| Compound | Case | Functional | Remark | Binding energy E_b of the carbon 1s level with respect to the vacuum level of the surface without adsorbates (calibrated to one measured line) [eV] |
|---|---|---|---|---|
| (101) face of alpha-cristobalite SiO₂ with 2.4 O-bound trimethylsilyl groups and 2.4 OH groups per square nanometre | C atom (in a molecule with no bond to the surface; bonded to 3 H and C; one of 3 alike) of intact adsorbed tBuCOOH, adsorbate coverage of 0.61 per nm² | PBEsol ΔSCF on r2SCAN+rVV10 geometries | its lab check passed, but had no case like this; one of several forms of this termination; at best metastable, as a reacted form is lower | 289.82 |